Calculated properties

PBEsol predicts that Li2NaInCl6 in R3, no. 146 has a calculated band-gap energy of 3.65 eV.
revPBE0 gives BaZnO2 in R-3m, no. 166 a calculated band-gap energy of 4.68 eV.
When GeSe2 (amorphous) is measured, the optical gap is 2.2 eV (optical absorption). PBEsol gives GeSe2 in Pa-3 a calculated band-gap energy of 0.00 eV.
r2SCAN predicts that cubic double perovskite Sr2AlTaO6 (at 10 gigapascals) has a calculated band-gap energy of 4.19 eV.
HSE06 predicts that Mg2SSe in P-4m2, no. 115 has a calculated band-gap energy of 3.85 eV.
HSE06 predicts that AuCuGaAl in Cmme, no. 67 has a calculated band-gap energy of 0.00 eV.
PBEsol+DMFT gives BeMn2O3 in Imm2, no. 44 (remark: not the ground state) a calculated band-gap energy of 3.30 eV.
In the lab, unstrained SiO2 (quartz, P3121) shows a band gap of 9.0 eV (approximate). WC gives orthorhombic tridymite (SiO2) in C222_1, no. 20 (biaxial ε∥ = -1%, (100) plane) a calculated band-gap energy of 6.10 eV.
HSE06 gives Na2PbI4 in Cmmm, no. 65 (+2.4% biaxial strain parallel to (001), zero out-of-plane strain) a calculated band-gap energy of 3.69 eV.
DD-r2SCANH+SOC predicts that GaAlB3N5 in R3m (at 10 GPa) has a calculated band-gap energy of 4.29 eV.
HSE06 gives CaLaAgSe3 in P2_1/m, no. 11 (lattice parameters set to CaLaAgTe3 values) a calculated band-gap energy of 2.12 eV.
HSE06 predicts that MgBeZn4S6 in P3m1, no. 156 (lattice parameters set to MgBeZn4Se6 values) has a calculated band-gap energy of 3.00 eV.
HSE06 predicts that Nb3Fe2Pd in P4/mmm, no. 123 has a calculated band-gap energy of 0.00 eV.
rSCAN predicts that TlPbTeI in R3m has a calculated band-gap energy of 1.32 eV.
r2SCAN predicts that NaScPb2O6 in R3, no. 146 (biaxial ε∥ = +0.5%, (10-10) plane) has a calculated band-gap energy of 1.27 eV.
PBEsol predicts that K2MoF5 in P4/mmm, no. 123 (remark: not the ground state; doubtful: two programs disagree under PBEsol) has a calculated band-gap energy of 1.12 eV.
HSE06 gives Ca4LaYN4 in P2/m, no. 10 a calculated band-gap energy of 0.00 eV.
N12-SX gives MnAs2 in Pnnm a calculated band-gap energy of 0.00 eV.
GFN1-xTB (tight binding) predicts that Ge3Si2C in I-4m2, no. 119 (+1% biaxial strain parallel to (001), zero out-of-plane strain) has a calculated band-gap energy of 0.00 eV.
r2SCANh gives PbCd3S4 in Cm, no. 8 (biaxial ε∥ = +1%, (100) plane) a calculated band-gap energy of 1.96 eV.
PBEsol predicts that Pb4Sn2S2TeSe3 in C2 (remark: doubtful: it relaxed to a cell whose proportions differ from the given one's by over 8%) has a calculated band-gap energy of 0.00 eV.
HSE06 predicts that Zr6InGa2N3 in C2/m, no. 12 (lattice parameters set to Zr6AlGa2N3 values) has a calculated band-gap energy of 0.00 eV.
HSE12s gives ScNi2Si2 in I4/mmm, no. 139 a calculated band-gap energy of 0.00 eV.
HSE06 predicts that ScBiS in P4/nmm has a calculated band-gap energy of 0.00 eV.